Simulation summary

compound & space group & system & theory & remark & result \\
\hline
Ba2MnN4 & Fmmm & - & PBEsol & doubtful: two programs disagree under PBEsol & density of states within about 0.4 eV of the Fermi level 0.919 states/eV per atom; spin polarisation near the Fermi level 10.99 %; largest spin moment on one atom 0.307 μB \\
Ag1 Mo1 Pt2 & P4/mmm & neutral Pt-on-Mo antisite defect, 32 atoms/cell & r2SCAN & - & density of states within about 0.4 eV of the Fermi level 0.568 states/eV per atom \\
Pd1 Tl6 & P4/mmm & - & HSE06 & - & density of states within about 0.4 eV of the Fermi level 0.418 states/eV per atom \\
Au1 In3 Rh2 Y3 & P6̄2m & - & HISS & - & density of states within about 0.4 eV of the Fermi level 0.476 states/eV per atom \\
ordered Zr₀.₅Ti₀.₅Se₂ & P2/m & Sn dopant on a Se site (next to 1 Ti and 2 Zr), substituted fraction x = 1/16 & MS-B86bl & - & density of states within about 0.4 eV of the Fermi level 0.473 states/eV per atom \\
tetragonal YSi₂ & - & Ag dopant on a Si site, x_Ag = 5% & r2SCAN-L & - & density of states within about 0.4 eV of the Fermi level 0.411 states/eV per atom \\
Ir3Pt & C2/m & - & HSE06 & - & density of states within about 0.4 eV of the Fermi level 0.812 states/eV per atom \\
Ga4 Ir2 Sc1 & R3̄m & - & PBEsol & - & density of states within about 0.4 eV of the Fermi level 0.438 states/eV per atom \\
Cu1 Hf4 Ir3 & Pmm2 & - & r2SCAN+rVV10 & - & density of states within about 0.4 eV of the Fermi level 0.571 states/eV per atom \\
V3B2 & P4/mbm & Ni substituting for V (12-fold site), 8.33% Ni & HSE06 & - & density of states within about 0.4 eV of the Fermi level 0.338 states/eV per atom \\
Ni1 Si1 Ta1 & R3̄m & Ge dopant on a Si site, substituted fraction x = 1/8 & rev-vdW-DF2 & - & density of states within about 0.4 eV of the Fermi level 0.549 states/eV per atom \\
Ca5 Ge3 & I4/mcm & Pb dopant on a Ge site (8-fold site), substituted fraction x = 1/12 & HSEsol & - & density of states within about 0.4 eV of the Fermi level 0.377 states/eV per atom \\
PbO2 & Pnma & - & HSE06 & - & density of states within about 0.4 eV of the Fermi level 0.156 states/eV per atom \\
L21 TiCu₂Al & - & - & r2SCAN+rVV10 & - & density of states within about 0.4 eV of the Fermi level 0.402 states/eV per atom \\
Co1 V8 & I4/mmm & neutral Co-on-vanadium antisite defect (next to 1 Co and 13 V), 27 atoms/cell & EV93 & - & density of states within about 0.4 eV of the Fermi level 1.127 states/eV per atom \\
Au1 Cu1 Mg4 & I422 & neutral Au vacancy defect, 48 atoms/cell & optB88-vdW & - & density of states within about 0.4 eV of the Fermi level 0.373 states/eV per atom \\
famatinite Cu₃SbS₄ & I4̄2m & - & BEEF-vdW & doubtful: the average over energy may be far from the value at the Fermi level itself, and can even change the other way & density of states within about 0.4 eV of the Fermi level 0.290 states/eV per atom \\
Fe3Ir13 & Amm2 & neutral Ir vacancy (site 2 of 7), 32-atom cell & HSE06 & - & density of states within about 0.4 eV of the Fermi level 0.614 states/eV per atom; spin polarisation near the Fermi level 2.14 %; largest spin moment on one atom 3.634 μB \\
Au1 Cu2 Sn3 & P6₃/mmc & neutral Au vacancy defect, 36 atoms/cell & HSE06 & - & density of states within about 0.4 eV of the Fermi level 0.276 states/eV per atom \\
Hf2 S1 Se7 Ti2 & P3m1 & Sc dopant on a Ti site (site 2 of 2), x_Sc = 12.5% & AM05 & doubtful: the average over energy may be far from the value at the Fermi level itself, and can even change the other way & density of states within about 0.4 eV of the Fermi level 0.226 states/eV per atom \\
In3B2P2As3 & Cm & Sb substituting for P (3-fold site), 1 in 6 & LDA & - & density of states within about 0.4 eV of the Fermi level 0.058 states/eV per atom \\
Mg1 Rh1 Sc1 Zn1 & F4̄3m & Cu dopant on a Rh site, substituted fraction x = 1/8 & r2SCAN & - & density of states within about 0.4 eV of the Fermi level 0.536 states/eV per atom \\
Cu4 Rh1 Ti1 & F4̄3m & - & AM05 & - & density of states within about 0.4 eV of the Fermi level 0.647 states/eV per atom \\
A15 Nb3Pt & Pm-3n & Cu substituting for Pt, 1 in 8 & HSE06 & - & density of states within about 0.4 eV of the Fermi level 0.787 states/eV per atom \\